* Y2ScGa6 intermetallic in P6/mmm, hexagonal: PET-OMAD-S (machine-learned potential) E_f -0.7 eV atom⁻¹
* PdSiTe in F-43m, cubic: r²SCAN-L E_f 0.1 eV atom⁻¹
* titanium aluminum silicide TiAl2Si in I4/mmm, tetragonal: LDA E_f -0.5 eV atom⁻¹
* potassium sulfide KS8 in I-4m2, tetragonal: MACE-MPA-0 (machine-learned potential) E_f -0.2 eV atom⁻¹
* NaKSeO4 in I-4, tetragonal: SevenNet-0 (machine-learned potential) E_f -1.4 eV atom⁻¹
* BaIr2Pd intermetallic in R3m, rhombohedral: MACE-MPA-0 (machine-learned potential) E_f -0.2 eV atom⁻¹
* Sc3GeS2 in P-3m1, trigonal: r2SCAN E_f -1.7 eV atom⁻¹
* ScZrGa4 intermetallic in F-43m, cubic: HSE06 E_f -0.6 eV atom⁻¹
* InGa2As2Sb in Cm, monoclinic: PBEsol+D3(BJ) (remark: doubtful: it includes the strain energy of another functional's geometry) E_f -0.1 eV atom⁻¹
* Zr3PdAu5Al3 intermetallic in Imm2, orthorhombic: PET-OMAD-S (machine-learned potential) E_f -0.6 eV atom⁻¹
* PbZn3Se2Te2 in Amm2, orthorhombic: LAK E_f -0.6 eV atom⁻¹
* NaLi5Cl3Br3 in P1, triclinic: HSE06 E_f -1.8 eV atom⁻¹
* ordered Ba2PI0.5Br0.5 in P2/m, monoclinic: LAK E_f -1.8 eV atom⁻¹
* LaTiBN in P4/nmm, tetragonal: PBEsol E_f -0.8 eV atom⁻¹
* ordered CuIn0.5Ga0.5Te2 in I-4, tetragonal: PBEsol E_f -0.2 eV atom⁻¹
* magnesium gallium tin nitride MgGa2SnN4 in Pmm2, orthorhombic: PET-MAD-S 1.6 (machine-learned potential) E_f -0.5 eV atom⁻¹